Simulation summary

compound & space group & case & method & remark & result \\
\hline
the reaction MoOF4* + H* → MoOF3* + HF* on Mo(110) precovered with 10.7 H per nm² & - & 1.12 nm² cell & harmonic transition-state theory on optB88-vdW//rev-vdW-DF2 & the same calculation in rev-vdW-DF2 missed its lab check on clean surfaces' barriers; the barrier may be too high, as the path starts above the reactants' lowest state; the barrier may be too low, as DFT didn't follow the whole path; may be too fast, as any rise to the separated fragments isn't counted & 200 °C forward rate constant per site at unit coverages, log10(k/s⁻¹) -4.3; 300 °C forward rate constant per site at unit coverages, log10(k/s⁻¹) -1.2; 400 °C forward rate constant per site at unit coverages, log10(k/s⁻¹) 1.0 \\
α-cristobalite SiO$_2$ (101) with silanol number α$_{OH}$ = 4.9 nm⁻² (single silanols) & - & O atom (in C9H17N2O3Zr; bonded to 2 O) of the adsorbed product of the step O-Zr(C5H5)(NMe2)2* + O3 → O-Zr(NMe2)2(C5H5O3)* (earlier: ZrCp(NMe2)3 binds at O-H and loses NMe2 as HNMe2), coverage 0.61 per nm² & r²SCAN ΔSCF on r²SCAN+rVV10 geometries & its lab check passed, but had no case like this; the product may have lower forms & initial-state part of BE(O 1s) − BE(substrate O 1s) 3.38 eV \\
cubic Y2O3 & Ia-3 & Si on Y's site next to interstitial H, charge +1, spin 1/2, on the Y site with 6 O at a mean 2.28 Å, about C1 symmetry, nucleus: O with 1 Si at 1.66 Å and 3 Y at 2.37 to 2.68 Å, 1.66 Å from the atom with the most spin & DD-PBE0 on HSE06 geometries & this charge is never the stable one & isotropic ¹⁷O hyperfine constant A$_{iso}$ -41.7 MHz; electron–nuclear dipolar coupling constant T for ¹⁷O (A∥ = A$_{iso}$ + 2T) -8.30 MHz; e²qQ/h for ¹⁷O -3.69 MHz; net unpaired spin inside the atomic Voronoi polyhedron 0.051 electrons \\
Si(001)-(2×1) surface terminated with hydrogen except at the reaction site & - & band of the Si-H stretch of SiH bonded to three Si (one mode per cell) at the reacting site after the step Ge2H6(g) → Ge2H5* + H* (at the two atoms of one dimer (bare Si and bare Si)), 2.4 nm² cell & PBEsol & the product may have lower forms & average length of the bonds undergoing the stretching vibration 1.507 angstrom \\
arsenic on Si sites in the B20 CoSi(001) / N-terminated TiN(111) coincidence interface & - & substituting on the most compressed Si site, one solute atom per 1.15 nm², matched at 6:15 surface cells, rotated by 0°, TiN strained by 1.5% and -2.4% & r2SCAN & not checked against measurements; an idealized interface, with no sites tried inside the TiN; r2SCAN probably overstates its magnetism; may not be fully relaxed; the host has moments that may be an artifact; the interface was relaxed in a higher electronic state & energy change on moving the solute from a substitutional site in bulk CoSi to the segregation site -0.09 eV \\
silicon-doped BAs (F-43m) with a dopant concentration of 5.7×10²⁰ atoms/cm³ (1.56% of the arsenic replaced) & - & periodic array of neutral dopants, at the undoped r2SCAN lattice & r2SCAN & not checked against measurements & SOC correction to E$_V$ − E$_F$ in a rigid-band model of the pristine host at equal hole density 0.062 eV \\
As-doped 2H-MoS$_2$ (P63/mmc) with 1.56% of S sites substituted (5.8×10²⁰ cm⁻³) & - & bulk layered crystal, periodic array of neutral dopants, at the undoped r2SCAN+rVV10 lattice, no spin-orbit coupling & TASK on r²SCAN+rVV10 geometries & not checked against measurements & hole Fermi energy (E$_v$ − E$_F$) with the acceptors replaced by host atoms and their holes compensated by jellium 0.334 eV \\
bare Ir(111) substrate & - & ordered monolayer of the phosphonic acid C11H23O3P (R-PO(OH)2 → RPO3H* + ½ H2, R = undec-10-enyl), 5.24 molecules per nm², 1 per cell & optB88-vdW on rev-vdW-DF2 geometries & not checked against measurements; a thicker slab probably binds a little more strongly & per-molecule reaction energy ΔE$_r$ (from the uncoated surface and gaseous reactant, ΔE$_r$ < 0 favorable) -2.46 eV \\